Computed values

NaBeP in P-6m2, hexagonal
functional: PBEsol
elastic stiffness coefficient c13: 5.38 GPa
elastic stiffness coefficient c33: 74.38 GPa
elastic stiffness coefficient c44: 13.68 GPa
Poisson's ratio νH in the Hill approximation: 0.231
longitudinal acoustic velocity (polycrystalline average): 7.006 km s⁻¹
vt (polycrystal): 4.143 km s⁻¹

Ti2ZnSn in I4/mmm, tetragonal
functional: HSE06
elastic stiffness coefficient c13: 81.17 GPa
elastic stiffness coefficient c33: 188.7 GPa
elastic stiffness coefficient c44: 101.4 GPa
Poisson's ratio νH in the Hill approximation: 0.244
longitudinal acoustic velocity (polycrystalline average): 5.617 km s⁻¹
vt (polycrystal): 3.268 km s⁻¹

CsCuTe in P6_3/mmc, hexagonal
functional: BEEF-vdW
elastic stiffness coefficient c13: 8.30 GPa
elastic stiffness coefficient c33: 37.24 GPa
elastic stiffness coefficient c44: 11.43 GPa
Poisson's ratio νH in the Hill approximation: 0.235
longitudinal acoustic velocity (polycrystalline average): 2.960 km s⁻¹
vt (polycrystal): 1.741 km s⁻¹

TiIrGe in P-6m2, hexagonal
functional: HSE06
elastic stiffness coefficient c13: 84.71 GPa
elastic stiffness coefficient c33: 382.9 GPa
elastic stiffness coefficient c44: 63.92 GPa
Poisson's ratio νH in the Hill approximation: 0.323
longitudinal acoustic velocity (polycrystalline average): 5.372 km s⁻¹
vt (polycrystal): 2.745 km s⁻¹

LiCdPSe4 in I-4
functional: optB88-vdW
elastic stiffness coefficient c13: 21.46 GPa
elastic stiffness coefficient c33: 31.94 GPa
elastic stiffness coefficient c44: 13.44 GPa
Poisson's ratio νH in the Hill approximation: 0.327
longitudinal acoustic velocity (polycrystalline average): 2.998 km s⁻¹
vt (polycrystal): 1.522 km s⁻¹

Cs2MgC2O6 in R-3m, rhombohedral
functional: PBEsol
remark: doubtful: it relaxed to a cell whose proportions differ from the given one's by over 8%
elastic stiffness coefficient c13: 17.06 GPa
elastic stiffness coefficient c33: 11.51 GPa
elastic stiffness coefficient c44: 13.52 GPa
Poisson's ratio νH in the Hill approximation: 0.243
longitudinal acoustic velocity (polycrystalline average): 3.462 km s⁻¹
vt (polycrystal): 2.017 km s⁻¹

CaZnOSe in P6_3mc, hexagonal
functional: PBEsol+D3
elastic stiffness coefficient c13: 49.19 GPa
elastic stiffness coefficient c33: 95.32 GPa
elastic stiffness coefficient c44: 32.95 GPa
Poisson's ratio νH in the Hill approximation: 0.308
longitudinal acoustic velocity (polycrystalline average): 5.043 km s⁻¹
vt (polycrystal): 2.658 km s⁻¹

YTeF in P6_3mc, hexagonal
functional: PBEsol
elastic stiffness coefficient c13: 34.54 GPa
elastic stiffness coefficient c33: 136.7 GPa
elastic stiffness coefficient c44: 11.12 GPa
Poisson's ratio νH in the Hill approximation: 0.348
longitudinal acoustic velocity (polycrystalline average): 4.014 km s⁻¹
vt (polycrystal): 1.936 km s⁻¹

PtZnAg2 in P4mm, tetragonal
functional: PBEsol
elastic stiffness coefficient c13: 132.2 GPa
elastic stiffness coefficient c33: 163.5 GPa
elastic stiffness coefficient c44: 68.12 GPa
orientationally averaged unscreened plasma frequency: 7.207 eV
unscreened plasma energy in the basal plane: 7.041 eV
Drude plasma energy ħω_p along the c axis: 7.528 eV

Sn2HfS3Se3 in P3m1, trigonal
functional: rVV10
elastic stiffness coefficient c13: 14.28 GPa
elastic stiffness coefficient c33: 35.67 GPa
elastic stiffness coefficient c44: 8.01 GPa
Poisson's ratio νH in the Hill approximation: 0.269

LiTlS in P3m1, trigonal
functional: N12
elastic stiffness coefficient c13: 6.55 GPa
elastic stiffness coefficient c33: 11.90 GPa
elastic stiffness coefficient c44: 3.68 GPa
Poisson's ratio νH in the Hill approximation: 0.285
longitudinal acoustic velocity (polycrystalline average): 2.037 km s⁻¹
vt (polycrystal): 1.117 km s⁻¹

KHf2N3 in P-3m1, trigonal
functional: PBEsol
elastic stiffness coefficient c13: 43.35 GPa
elastic stiffness coefficient c33: 253.8 GPa
elastic stiffness coefficient c44: 52.85 GPa
Poisson's ratio νH in the Hill approximation: 0.246
longitudinal acoustic velocity (polycrystalline average): 5.434 km s⁻¹
vt (polycrystal): 3.154 km s⁻¹